First-principles data

Compound	Space group	Functional	Computed VBM–CBM gap [eV]
ScGaAl2N4	C2/m	vdW-DF	1.93
In6BSb7	R3	HISS	0.91